Computed values

[HSEsol+SOC] BaN6 (P2_1/m): calculated bandgap energy = 5.09 eV
[r2SCAN meta-GGA] Sr3CaS2O2 (P4/mmm) (remark: doubtful: the cell and its end members may not have kept one structure): enthalpy of mixing ΔH_mix from the Pm-3m end members Sr3CaO4 and Sr3CaS4 = 284.6 meV atom⁻¹
[r2SCAN meta-GGA] BaZn2O3 (Immm): a = 3.531 Å, b = 4.310 Å, lattice constant c = 10.47 Å, calculated density = 6.588 g/cm3, mean NN distance = 2.131 Å, mean nearest-neighbour (NN) distance of barium for a coordination number of 8 = 2.822 Å
[r2SCAN meta-GGA] Mn3NiAs (P-4m2), on the lattice of Mn3PtAs: net spin moment = 0.00 μB/atom
[r2SCAN meta-GGA] Al4NP3 (P-4m2), fixed Ga4NP3 cell: calculated lowest direct band-gap energy E_dir = 1.411 eV
[HSE06 hybrid DFT] RbCdIrI4Cl2 (C2): frequency of the highest optical mode at Γ in the computed cell = 311.4 cm-1
[HSEsol] Pt5Sn (P-62m) (remark: without LO-TO splitting): highest Γ-point phonon frequency = 182 cm-1
[HSE06 hybrid DFT] Cu2CoCrO4 (C2/m), +1.2% biaxial strain in the (001) plane: net spin moment = 0.00 μB/atom
[DFT-LDA] HfGeO4 (I4_1/amd): C13 = 158.5 GPa, C33 = 500.6 GPa, C44 = 94.37 GPa, Poisson's ratio from the Hill-averaged bulk and shear moduli = 0.324, longitudinal wave speed cL in a polycrystal = 6.845 km/s, transverse elastic wave velocity in the polycrystal = 3.490 km/s
[MACE-MPA-0+D3(BJ) (machine-learned potential)] Ba2MgO3 (Immm) (remark: without LO-TO splitting): highest Γ-point phonon frequency = 404 cm-1
[DFT (PBEsol)] LaTi2In3 (P4/mmm), fixed LaSc2In3 cell: near-Fermi-level density of states (DOS, window half-width ≈ 0.2 eV) = 1.122 states/eV per atom, electron spin polarization in an energy window around EF = -22.28 %, max. atomic spin moment ms = 0.548 μ_B
[PET-MAD-S 1.6 (machine-learned potential)] Mg2Zn3S4Se (I-4m2): average volume per atom = 21.4 A^3/atom